Simulation summary

Calculations on CuAu-ordered InGaSb2 (space group P-4m2) with r²SCAN+rVV10 yield a mixing enthalpy with respect to F-43m InSb and F-43m GaSb of 18.30 meV/atom.